DFT results

PBEsol on HSE06 geometries gives a substitutional C impurity at the O site complexed with a substitutional F impurity at the O site in sapphire (Al2O3) (charge +1, spin 1, about C1 symmetry, nucleus: Al with 5 O at 1.85 to 1.99 Å and 1 C at 1.97 Å, 1.97 Å from the atom with the most spin) (remark: the ground state is unsure; the isotropic part lacks core polarization) a ²⁷Al isotropic hyperfine coupling constant of 10.8 MHz and a ²⁷Al anisotropic hyperfine constant b (A∥ = a + 2b) of 3.95 MHz.
r2SCAN+rVV10 predicts that the short-circuited TiN(111)/wz-Al0.67Sc0.33N(0001)/TiN(111) heterostructure with each electrode terminated by its Ti plane (8 cation planes thick, ordered alloy with zigzag chains of the rarer cation, rock-salt TiN strained to fit the film, abrupt single-domain model, polarized from bottom to top, with one added H atom in the layer of cation plane 7 from the bottom, one per 55 Å², neutral cell, planes counted from the interface that the polarization points away from) (remark: not checked against measurements; the electrode is strained by up to 5.6%) has an average Bader charge of the cations in cation plane 7 of 2.22 e and an average Bader charge of the cations in cation plane 8 of 1.68 e.
r2SCAN+rVV10 gives one Cs atom on free-standing monolayer 1H-MoTe2 with one Te vacancy in the upper face (where it lands from above) (remark: this method missed its lab check) a z coordinate relative to the sheet's mid-plane of 3.79 Å.
PBEsol on rescaled r2SCAN geometries gives a free-standing 1.68 nm thick (100) film of PtSi [Pnma] (24 atomic layers, both faces Si-terminated and cut 0.96 Å above the next Pt layer, 300 K, current along [001]) (remark: not checked against measurements) a conductance per unit width in the ballistic limit (Fermi energy shifted by -0.2 eV) of 8.01 G₀/nm, a conductance per unit width in the ballistic limit (Fermi energy shifted by -0.1 eV) of 8.31 G₀/nm, a conductance per unit width in the ballistic limit (Fermi energy shifted by +0.1 eV) of 7.78 G₀/nm and a conductance per unit width in the ballistic limit (Fermi energy shifted by +0.2 eV) of 7.83 G₀/nm.
PBEsol ΔSCF on r2SCAN+rVV10 geometries predicts that a surface Hf atom (bonded to 6 O, and to Br of the adsorbate; 1.9 Å below the adsorbate-free surface's top heavy atom) beside reacted HBr (split into Br (on Hf) and H (on O)) on hydroxylated m-HfO2(-111) termination (per nm²: 2.3 terminal OH, 2.3 μ-OH, 2.3 H2O) (coverage = 0.76/nm2) (remark: its lab check passed, but had no case like this; other products may be lower; less sure for a transition metal in a compound) has a Hf 4f7/2 CLS relative to the substrate component of 0.16 eV.
DFT-HSE06 gives an O vacancy with added NH near the interface of SiO2 on the polar faces of 4H-SiC (model 3) (0.8 Å into the amorphous SiO2 from interface 1, the Si face, (0001), of 4H-SiC against SiO2) (remark: one site in one model; not checked against measurements) a passivation reaction energy (negative if exothermic) exchanging atoms with N2 molecules and H2 molecules (Fermi level at mid-gap of 4H-SiC) of -1.70 eV and a passivation reaction energy (negative if exothermic) from NH3, releasing H2 (Fermi level at mid-gap of 4H-SiC) of -0.59 eV.
r2SCAN ΔSCF on r2SCAN+rVV10 geometries gives a C atom (bonded to O and 2 C; one of 2 alike) of intact adsorbed Ru(acac)3 on bare Mo(110) surface (coverage = 0.65/nm2) (remark: not checked against measurements; partly dissociated, with a bond stretched by over 18%; at best metastable, as a reacted form is lower) a carbon 1s chemical shift (initial-state part, relative to carbon bonded to 4 H in CH4 vapour, after adding the work function of the surface without adsorbates) of 4.07 eV.
r2SCAN+rVV10 predicts that Na/Al co-doped rocksalt ZnO with 25% Na and 25% Al on the cation sites (stress-free, Zn24Na12Al12O48 SQS supercell, one configuration) has a Bader charge of Zn (average) of 1.31 e, a Bader charge of Al (average) of 2.58 e, a Bader charge of Na (average) of 0.85 e and a Bader charge of O (average) of -1.51 e.
DFT-r2SCAN gives a (111)-oriented surface of AlN [F-43m] (relaxed 1×1 slab with Al and N terminations, thickness 20.2 Å, interlayer spacing at the cut 1.89 Å, N-terminated surface, Al at a depth of 0.41 Å from the outermost atom) (remark: may depend on the slab's thickness) an outward displacement from the ideal bulk position of 0.00 Å, a lateral displacement relative to the bulk-terminated position of 0.00 Å, a Bader effective charge Q of 2.41 e, a shortest Al-N interatomic distance of 1.829 Å and a local magnetic moment of 0.02 μB.
DFT-PBEsol predicts that wurtzite AlN with As on 8.33% of the anion sites (stress-free, Al48N44As4 cell, lowest unconstrained path found for polarization reversal in 48 formula units) (remark: not checked against measurements) has an energy barrier to polarisation reversal, ΔE_b of 82.5 meV per formula unit.
TASK predicts that Pd3Be [Cmcm] (remark: not checked against measurements) has a total Fermi surface area, summed over both spins of 25.6 Å⁻², an average Fermi velocity of 7.88 ×10⁵ m/s and a g(E_F), electronic density of states per atom at the Fermi level of 0.270 states/(eV atom).
HSE06 on r2SCAN geometries gives a Ga atom (with a share of the trapped electrons; neighbours O at 1.88, 1.90 and 1.94 Å; nearest metal Ga at 2.55 Å; 1.68 Å from the defect) at an O vacancy (charge 0; the missing O was bonded to 2 In and 2 Ga; nearest metals Ga at 1.6 Å, Ga at 1.7 Å, In at 2.6 Å, In at 2.8 Å and Ga at 3.4 Å) in amorphous In-Ga-O with In:Ga = 2:1 (remark: such values missed their lab check; a learned potential made the glass; includes a lasting rearrangement of the glass; the sign means little, as η is near 1) a gallium-71 quadrupolar coupling C_Q of 18.3 MHz and an electric-field-gradient (EFG) asymmetry η of 0.99.
harmonic transition-state theory on RPBE//rev-vdW-DF2 predicts that the reaction N2O* → NO* + N* on Ir(111) precovered with 2.9 PF3 per nm² (1.03 nm² cell) (remark: the barrier may be too high, as the path starts above the reactants' lowest state; the saddle has no imaginary mode on a rigid slab; an earlier saddle may be higher; the reactant is unbound in this method, so this means little) has a log10(k_1/s⁻¹), forward step, T = 200 °C of 7.3, a log10(k_1/s⁻¹), forward step, T = 300 °C of 8.3 and a log10(k_1/s⁻¹), forward step, T = 400 °C of 9.0.
DFT-HSE06 predicts that a substitutional Ca impurity at the Zr site complexed with a substitutional N impurity at the O site in monoclinic ZrO2 [P21/c] (lowest formation energy configuration for each q) (remark: not checked against measurements) has a trace of the relaxation volume tensor for q = +1, E_F at the VBM of 10.2 Å^3 and a relaxation volume in charge state +1 with the Fermi level at the conduction band minimum of 9.6 Å^3.
RPBE on rescaled r2SCAN geometries predicts that cleavage along a (111) plane decorated with He interstitials in Rh [Fm-3m] (4.0 He atoms/nm² (1 per 4 primitive surface cells), charge-neutral supercell, cleaved between atomic layers 2.19 Å apart) (remark: not checked against measurements; may be of another magnetic state) has a change in relaxed work of separation per He atom (bulk-to-surface segregation energy, negative if embrittling) of -5.15 eV, a change in relaxed work of separation ΔW_sep/W_sep,0 relative to the pure crystal of -87.8 % and a relaxed W_sep (total for the two surfaces) of 0.447 J/m2.
RPBE gives diffusion of the interstitial H along the Σ5 (310)[001] symmetric tilt grain boundary in fluorite CoSi2 (remark: not checked against measurements) a barrier height for diffusive migration along [001] of 0.74 eV, a barrier height for diffusive migration along [1-30] of 0.99 eV, a migration barrier along the easiest direction, referenced to bulk of 0.52 eV and a migration barrier in the easiest direction minus the bulk's, plus the segregation energy of -0.18 eV.
DFT-r2SCAN gives an O interstitial near the Al2SiO5/GaN(0001) interface (1.3 Å into the GaN from interface 2, the N face, (000-1), of GaN against Al2SiO5, bonded to 4 Ga at charge +2, bonded to 3 Ga at charge -2) (remark: one site in one model; a metastable level in HSE06; includes a wider rearrangement of the stack; the defect moves or rebonds away from this site; its depth differs with its charge; the same calculation in HSE06 missed its lab check) a thermodynamic charge transition level ε(+2/+1) referenced to the GaN valence band maximum of 1.14 eV.
LAK on r2SCAN geometries gives a Ga atom (bonded to 5 O at 1.87 to 2.08 Å) in amorphous In-Ga-O with In:Ga = 1:5 (no defects, quench #8) (remark: such values missed their lab check; a learned potential made the glass) a gallium-71 quadrupolar coupling C_Q of -8.2 MHz.
DFT-HSE06 predicts that a substitutional Y impurity at the Zr site in ordered Hf0.5Zr0.5O2 [Pc] (polar orthorhombic phase, Hf and Zr in alternate (001) planes, charge +1, spin 1, about C1 symmetry, nucleus: Zr with 7 O at 2.08 to 2.19 Å, 2.13 Å from the atom with the most spin) (remark: a lower, rearranged state exists; the isotropic part lacks core polarization) has a b(⁹¹Zr) (axial hf coupling, A∥ = a + 2b) of -0.34 MHz.
RPBE predicts that intragranular diffusion of C in bulk W (remark: the same calculation in r2SCAN missed its lab check) has an energy difference between substitutional C and the most stable state of C there of 1.24 eV and an interstitial carbon energy relative to the most stable carbon state there of 0.00 eV.
HSE06-D3(BJ)//r2SCAN+rVV10 with a ωB97M-V cluster correction predicts that the etch step (*Ge)2(*GeH)Si(OH) + HF(g) + H2O(g) → (*Ge)(*GeH)SiF(OH) + *GeH + H2O(g) (HF breaking the Si-Ge back bond, with H2O as the proton's relay) on Si0.5Ge0.5(100) surface with OH on the Si atom and H on the Ge atom of every dimer, on alternating sides of the dimer row (reacting Si: initial d(Si-O) = 1.66 Å, d(Si-Ge) = 2.39, 2.39, 2.46 Å, 2.39 Å bond broken, 1.22 nm² supercell) (remark: r2SCAN+rVV10 missed its lab check on barriers; a lower path may exist; one random arrangement of the alloy) has an E_a (from the adsorbed state) of 1.86 eV, a TS energy relative to isolated reactants of 0.72 eV and an activation energy of the reverse reaction starting from the adsorbed products of 1.96 eV.
RPBE at r2SCAN's lattice gives a substitutional P impurity at the C site complexed with a substitutional vanadium impurity at the Si site in 4H-SiC [P63mc] (4H structure, net charge 0, C3v-symmetric geometry) a mean separation of the defect's phosphorus atom from 3 neighbouring silicon atoms of 2.160 Å.
DFT-HSE06 gives a substitutional Br impurity at the N site in ordered Ga0.125Al0.875N [Cm] (ordered alloy, Wyckoff position 4b coordinated by 3 Al and 1 Ga atoms at 1.90 Å on average, using elemental reservoirs) (remark: a lower state may be missing; not checked against measurements) a ΔH_f (E_F = E_VBM + E_g/2) of 4.83 eV, a preferred defect charge q with the electron chemical potential at mid-gap of 2 e, an E_f(q = +2, E_F = E_VBM) of -0.40 eV and an E_f(q = 0, E_F = E_VBM) of 8.42 eV.
ωB97M-V/C-PCM//B3LYP-D4 predicts that the aqueous oxidation of the Ge-Si bond of Ge(OH)2-Si on an edge of a ten-atom cage cut from silicon and capped with H, as on a (100) face, with Si elsewhere (a cluster model of SiGe) by HO2⁻ (1 M etchant, +3 explicit H2O, multi-step oxidation) (remark: this method missed its lab check; ωB97M-V's barriers for Ge and SiGe are far above those from measured etch rates) has a Gibbs free energy barrier at 25 °C (largest rise from the reactants or any preceding minimum) of 23.7 kJ mol⁻¹ and a base-10 logarithm of the per-bond Eyring rate in s⁻¹ at 25 °C and an etchant concentration of 1 mol L⁻¹ of 8.6.